Computed values

We ran HISS on Zn(Si)-Bi(Si) in silicon (μ_tot(q = 0) = 1 μB, μ_tot(q = -1) = 0 μB) and found that its ΔQ in the one-dimensional configuration coordinate diagram (0/-1) is 1.53 amu^½ Å and its largest atomic displacement between the 0 and -1 charge states is 0.10 Å.
When interstitial H in monoclinic ZrO2 (P21/c) (net spin 1 μB at charge 0 and 0 μB at charge -1, in a metastable form at charge 0) is calculated with DFT-r2SCAN (remark: one charge is never the lowest (negative U)), the ΔQ in the one-dimensional configuration coordinate diagram (0/-1) is 2.90 amu^½ Å and the largest atomic displacement between the 0 and -1 charge states is 0.51 Å.
We ran DFT-r2SCAN on a Se(O) center in alpha-quartz silica (total magnetic moment 2 μB for q = +2 and 1 μB for q = +1, metastable configuration at q = +1) (remark: the spin is unsure) and found that its ΔQ in the one-dimensional configuration coordinate diagram (+2/+1) is 3.11 amu^½ Å and its largest atomic displacement between the +2 and +1 charge states is 0.28 Å.
We ran DFT-HSE06 on a P(N) center in β-silicon nitride (P6_3/m) (N site with 3 Si ligands, mean bond length 1.74 Å, net spin moment 1 μB when the charge is -1 and 0 μB when it is -2, metastable geometry at charge -1) (remark: one charge is never the lowest (negative U)) and found that its ΔQ in the one-dimensional configuration coordinate diagram (-1/-2) is 2.15 amu^½ Å and its largest atomic displacement between the -1 and -2 charge states is 0.35 Å.
We ran DFT-HSE06 on interstitial H near the interface of SiO2 on Si0.5Ge0.5(001) strained to Si (5.6 Å from interface 1 in a-SiO2, bonded to 1 O for q = +1 and to 1 Si for q = -1) (remark: one site in one model; one charge is only metastable; its depth differs with its charge; this method missed its lab check; includes rebonding) and found that its ΔQ = (Σ mi ΔR_i²)^½ between charge states 0 and -1 is 7.1 amu^½ Å.
We ran DFT-r2SCAN on a vacancy of Ga next to interstitial H in wurtzite GaN (P63mc) (net spin 1 μB at charge -1 and 0 μB at charge -2) and found that its ΔQ in the one-dimensional configuration coordinate diagram (-1/-2) is 1.46 amu^½ Å and its largest atomic displacement between the -1 and -2 charge states is 0.10 Å.
We ran DFT-r2SCAN on interstitial H in C (Fd-3m) (net spin 1 μB at charge 0 and 0 μB at charge -1) and found that its ΔQ in the one-dimensional configuration coordinate diagram (0/-1) is 0.25 amu^½ Å and its largest atomic displacement between the 0 and -1 charge states is 0.03 Å.
When H(i)-V(Ge) in germanium (μ_tot(q = 0) = 1 μB, μ_tot(q = -1) = 0 μB) is calculated with DD-r2SCAN (remark: the spin is unsure), the ΔQ in the one-dimensional configuration coordinate diagram (0/-1) is 2.45 amu^½ Å and the largest atomic displacement between the 0 and -1 charge states is 0.22 Å.
When interstitial H near the interface of Si0.5Ge0.5 strained to Si(001) (site 8.1 Å into the Si0.5Ge0.5 layer from interface 1, +1 charge state bonded to 1 Ge + 1 Si, -1 charge state bonded to 1 Si) is calculated with DFT-HSE06 (remark: one site in one model; a metastable level; this method missed its lab check; includes rebonding), the ΔQ = (Σ mi ΔR_i²)^½ between charge states +1 and 0 is 6.8 amu^½ Å.
We ran DFT-HSE06 on interstitial H near the interface of amorphous HfO2 on amorphous SiO2 (2.5 Å into the amorphous SiO2 from interface 2, bonded to 1 O at charge +1, bonded to 1 Si at charge -1) (remark: one site in one model; includes a wider rearrangement of the stack; not converged with the cell's size; this method missed its lab check; includes rebonding) and found that its ΔQ = (Σ mi ΔR_i²)^½ between charge states +1 and -1 is 17.5 amu^½ Å.
When a Co(Si) center in 4H-silicon carbide (at the h site of Si, total magnetic moment 4 μ_B for q = -1 and 3 μ_B for q = -2) is calculated with DD-r2SCAN (remark: the spin is unsure), the ΔQ in the one-dimensional configuration coordinate diagram (-1/-2) is 0.49 amu^½ Å and the largest atomic displacement between the -1 and -2 charge states is 0.04 Å.
We ran DFT-HSE06 on interstitial oxygen near the interface between amorphous HfO2 and the underlying amorphous InGaZnO4 (3.9 Å from interface 1 in a-HfO2, coordinated by 3 Hf and 1 O in the +2 charge state and by 3 Hf in the -2 charge state) (remark: one site in one model; one charge is only metastable; the glass itself may hold the carrier; not converged with the cell's size; this method missed its lab check; includes rebonding) and found that its ΔQ = (Σ mi ΔR_i²)^½ between charge states 0 and -1 is 35.6 amu^½ Å.
When V(O)-Zr(Hf) in m-hafnium oxide (at the O site with 3 Hf neighbors (average distance 2.08 Å), spin moment 0 μB in the +2 charge state and 1 μB in the +1 charge state) is calculated with DFT-HSE06, the ΔQ in the one-dimensional configuration coordinate diagram (+2/+1) is 3.23 amu^½ Å and the largest atomic displacement between the +2 and +1 charge states is 0.21 Å.
When interstitial Ru in α-Al2O3 (R-3c) (net spin 1 μB at charge +3 and 0 μB at charge +2, in a metastable form at charge +3) is calculated with DD-r2SCAN, the ΔQ in the one-dimensional configuration coordinate diagram (+3/+2) is 1.00 amu^½ Å and the largest atomic displacement between the +3 and +2 charge states is 0.08 Å.
When oxygen vacancy near the a-HfO2/a-InGaZn4O7 interface (d = 0.2 Å from interface 1 into a-HfO2, first shell 2 Hf / 1 Zn) is calculated with DFT-HSE06 (remark: one site in one model; one charge is only metastable; the defect moves or rebonds away from this site; a lower structure may be missing; this method missed its lab check; includes rebonding), the ΔQ = (Σ mi ΔR_i²)^½ between charge states +2 and 0 is 23.6 amu^½ Å.
We ran DD-r2SCAN on a Co(Ga) center in IGZO (P2/m) (ordered cation arrangement, net magnetization 4 μB (q = 0), 3 μB (q = -1)) and found that its ΔQ in the one-dimensional configuration coordinate diagram (0/-1) is 2.36 amu^½ Å and its largest atomic displacement between the 0 and -1 charge states is 0.17 Å.
When a Si vacancy near the interface of SiO2 on Si(001) under 1.5% biaxial tension (2.1 Å into the Si from interface 1, at a site bonded to 4 Si) is calculated with DFT-HSE06 (remark: one site in one model; the defect moves or rebonds away from this site; includes a wider rearrangement of the stack; this method missed its lab check; includes rebonding), the ΔQ = (Σ mi ΔR_i²)^½ between charge states +2 and 0 is 10.5 amu^½ Å.
When Si on N's site in wurtzite AlN (P63mc) (net spin 2 μB at charge +1 and 1 μB at charge 0) is calculated with DFT-r2SCAN, the ΔQ in the one-dimensional configuration coordinate diagram (+1/0) is 1.74 amu^½ Å and the largest atomic displacement between the +1 and 0 charge states is 0.23 Å.
We ran DD-r2SCAN on a vacancy of O in HfZrO4 (Pc) (on the O site with 2 Hf + 2 Zr neighbours at a mean 2.19 Å, net spin 1 μB at charge -1 and 0 μB at charge -2) and found that its ΔQ in the one-dimensional configuration coordinate diagram (-1/-2) is 1.98 amu^½ Å and its largest atomic displacement between the -1 and -2 charge states is 0.11 Å.
We ran DFT-HSE06 on an O vacancy near the SiO2/Si0.75Ge0.25(110) interface, Si0.75Ge0.25 coherently strained to Si (at a depth of 0.6 Å in amorphous SiO2 from interface 2, 2-fold coordinated by Si) (remark: one site in one model; one charge is only metastable; not converged with the cell's size; this method missed its lab check; includes rebonding) and found that its ΔQ = (Σ mi ΔR_i²)^½ between charge states +2 and 0 is 15.2 amu^½ Å.
We ran DFT-r2SCAN on a Mn(Zn) center in zinc oxide (μ_tot(q = +2) = 3 μB, μ_tot(q = +1) = 4 μB) (remark: one charge would lose its carrier to a band) and found that its ΔQ in the one-dimensional configuration coordinate diagram (+2/+1) is 1.78 amu^½ Å and its largest atomic displacement between the +2 and +1 charge states is 0.17 Å.
When a substitutional Tc impurity at the Ga site in beta-Ga2O3 (Ga site in a shell of 6 O, mean radius 2.00 Å, charge states +2 and +1 with net moments of 2 μB and 3 μB respectively) is calculated with DFT-r2SCAN, the ΔQ in the one-dimensional configuration coordinate diagram (+2/+1) is 1.55 amu^½ Å and the largest atomic displacement between the +2 and +1 charge states is 0.10 Å.
When a Re(Si) center in zinc-blende Si0.5Ge0.5 (F-43m) (ordered alloy, total magnetic moment 2 μB for q = +1 and 1 μB for q = 0) is calculated with DFT-r2SCAN (remark: one charge would lose its carrier to a band), the ΔQ in the one-dimensional configuration coordinate diagram (+1/0) is 0.76 amu^½ Å and the largest atomic displacement between the +1 and 0 charge states is 0.03 Å.